DFT results

We ran DFT (r2SCAN) on the complex formed by F substituting for O and a H interstitial defect in cubic scandium sesquioxide (charge 0, atom: Sc with 1 H at 1.97 Å, 5 O at 2.05 to 2.20 Å and 1 F at 2.47 Å, 2.0 Å from the defect) and found that its Bader charge of Sc (ground state) is 2.03 e and its change in the Bader charge of Sc (from the perfect crystal) is -0.04 e.